DFT results

[DFT-r2SCAN] Sc2MgGe2 (P4/mbm): D_calc = 4.47 g/cm³, energy above the convex hull of competing phases = -15 meV per atom, energy of cohesion = 4.27 eV per atom, electronic density of states at the Fermi level N(E_F) = 0.28 per eV per atom
[DFT-r2SCAN] behierite (TaBO4): D_calc = 8.00 g/cm³, energy above the convex hull of competing phases = -68 meV per atom, energy of cohesion = 7.18 eV per atom; vs measured: density 7.86 g/cm³ (behierite)
[r²SCAN+rVV10] Hg3TeS2 (C2): D_calc = 8.30 g/cm³, energy above the convex hull of competing phases = 25 meV per atom, energy of cohesion = 2.00 eV per atom
[r²SCAN+rVV10] wurtzite LiI: D_calc = 3.46 g/cm³, energy above the convex hull of competing phases = -937 meV per atom, energy of cohesion = 2.90 eV per atom; vs measured: LiI (Fm-3m): cohesive energy 529 kJ/mol (heats of formation); LiI (cubic, Fm-3m): density 4.08 g/cm³
[DFT-r2SCAN] rhombohedral TaHfC2 (R-3m): D_calc = 13.58 g/cm³, energy above the convex hull of competing phases = -14 meV per atom, energy of cohesion = 8.32 eV per atom, electronic density of states at the Fermi level N(E_F) = 0.27 per eV per atom; vs measured: Ta0.5Hf0.5C (alloy, rock salt, Fm-3m): density 13.6 g/cm³ (X-ray diffraction)
[DFT-r2SCAN] orthorhombic Be2ZnTe3 (Imm2): D_calc = 5.26 g/cm³, energy above the convex hull of competing phases = 10 meV per atom, energy of cohesion = 3.13 eV per atom
[DFT-r2SCAN] Pt2ZrAl (P63/mmc), no spin: D_calc = 12.30 g/cm³, energy of cohesion = 6.40 eV per atom, electronic density of states at the Fermi level N(E_F) = 0.568 per eV per atom
[DFT-HSE06] CaTm2Ge4O12 (P4/nbm): D_calc = 5.69 g/cm³, energy above the convex hull of competing phases = 28 meV per atom
[r²SCAN+D4] triclinic ordered AgTa1.75Nb0.25F12 (P1): D_calc = 5.18 g/cm³, energy above the convex hull of competing phases = -1 meV per atom
[r²SCAN+rVV10] Ti3P-type Nb3Si: D_calc = 7.53 g/cm³, energy above the convex hull of competing phases = 13 meV per atom, energy of cohesion = 6.77 eV per atom, electronic density of states at the Fermi level N(E_F) = 0.59 per eV per atom; vs measured: density 7.52 g/cm³ (Ti3P type, from lattice parameters)
[DFT-r2SCAN] triclinic Al13Mn2 (P-1): D_calc = 3.28 g/cm³, energy above the convex hull of competing phases = 61 meV per atom, energy of cohesion = 3.61 eV per atom, electronic density of states at the Fermi level N(E_F) = 0.37 per eV per atom
[DFT-r2SCAN] BaSrCaIn6O12 (P-6): D_calc = 6.75 g/cm³, energy above the convex hull of competing phases = 12 meV per atom, energy of cohesion = 4.81 eV per atom
[DFT-r2SCAN] tetragonal AgYTe2 (P-421m): D_calc = 6.27 g/cm³, energy above the convex hull of competing phases = 5 meV per atom, energy of cohesion = 3.98 eV per atom; vs measured: density 6.45 g/cm³ (tetragonal, AgGdTe2 type, X-ray)
[r²SCAN+rVV10] orthorhombic Ta2NdO6F (Imma): D_calc = 7.27 g/cm³, energy above the convex hull of competing phases = 77 meV per atom
[DFT-r2SCAN] CsCl-type RuSi (Pm-3m): D_calc = 8.67 g/cm³, energy above the convex hull of competing phases = 10 meV per atom, energy of cohesion = 6.13 eV per atom, electronic density of states at the Fermi level N(E_F) = 0.12 per eV per atom; vs measured: density 8.5 g/cm³ (β, B2)
[r²SCAN+rVV10] HgGa4As4S (Cm): D_calc = 5.85 g/cm³, energy above the convex hull of competing phases = 17 meV per atom, energy of cohesion = 3.23 eV per atom
[DFT-r2SCAN] CaMg4Sn2 (P42/mnm): D_calc = 3.51 g/cm³, energy above the convex hull of competing phases = 54 meV per atom, energy of cohesion = 2.54 eV per atom, electronic density of states at the Fermi level N(E_F) = 0.36 per eV per atom
[r²SCAN+rVV10] orthorhombic ZrHf2N4 (Cmcm): D_calc = 10.05 g/cm³, energy above the convex hull of competing phases = -9 meV per atom, energy of cohesion = 7.44 eV per atom
[DFT-r2SCAN] orthorhombic V2Bi24O41 (P222): D_calc = 8.81 g/cm³, energy above the convex hull of competing phases = -9 meV per atom, energy of cohesion = 4.14 eV per atom
[r²SCANh] monoclinic ZrHf5N5 (C2/m): D_calc = 12.57 g/cm³, energy above the convex hull of competing phases = 63 meV per atom
[DFT-r2SCAN] HfGe (Fm-3m): D_calc = 10.50 g/cm³, energy of cohesion = 5.81 eV per atom, electronic density of states at the Fermi level N(E_F) = 0.209 per eV per atom
[DFT-r2SCAN] cubic Na2O (Fm-3m): D_calc = 2.48 g/cm³, energy above the convex hull of competing phases = -383 meV per atom, energy of cohesion = 3.02 eV per atom; vs measured: density 2.395 g/cm³, cohesive energy 3.03 eV per atom (heats of formation)
[DFT-r2SCAN] Zr4AgN2 (Cmcm): D_calc = 7.40 g/cm³, energy above the convex hull of competing phases = 32 meV per atom, energy of cohesion = 6.19 eV per atom, electronic density of states at the Fermi level N(E_F) = 0.35 per eV per atom
[rev-vdW-DF2] rhombohedral IrNdBr (R-3m): D_calc = 8.21 g/cm³, energy above the convex hull of competing phases = 17 meV per atom, electronic density of states at the Fermi level N(E_F) = 0.31 per eV per atom